Crystal  Symmetry  Case  Theory  Specific surface energy [J/m^2]
Zr2Ir9Pt4Al5  P4/mmm  (100) surface  DFT-r2SCAN  2.44